## MnP2GeSe6 (C2), sheet, 1 layer
DFT-LDA results
theoretical VBM–CBM gap: 0.73 eV

## H4MnO2Br2 (C2/m)
DFT-LDA results
remark: not the ground state
theoretical VBM–CBM gap: 1.87 eV

## Pb2SnSe2Te (Immm)
HSE06 hybrid DFT results
remark: doubtful: the step to a band edge, which was taken from another method's bands, may not hold here
theoretical VBM–CBM gap: 0.00 eV

## AlLiH4(110) surface (P-43m), 8.5 Å film
AM05 results
theoretical VBM–CBM gap: 3.59 eV